Crystal, Symmetry, Case, Theory, Volume [Å³ per atom]
MgSrNF, R3m, -, PET-MAD-S 1.6 (machine-learned potential), 18.5
Hg4SSeTe2, "I-42m, no. 121", +2.4% uniaxial strain along [110], r2SCAN, 31.7
RuW2Ta3, "P4/mmm, no. 123", -, TPSS, 16.4
CaFr2Te2, "Ibam, no. 72", -, PBEsol, 49.6
ZrTi3Hf2N6, "P-3m1, no. 164", -, PET-MAD-S 1.6 (machine-learned potential), 10.7
Ga2AlN3, "Imm2, no. 44", -, PBEsol, 11.1
In3NP2, "Imm2, no. 44", -, PBEsol, 21.6
CdZnC2N4, "R-3m, no. 166", 2 + 2 superlattice, PET-OMat-S (machine-learned potential), 12.4
Mg2Cd2S3Se, "Pmm2, no. 25", -, r²SCAN+D4, 24.6
HgCuAgSiSe4, "I-4, no. 82", -, r2SCAN, 24.1
Ti2CuPtGa2, P-6m2, -, SevenNet-l3i5 (machine-learned potential), 15.2
ZnCaBa, "P4/mmm, no. 123", -, LDA, 32.6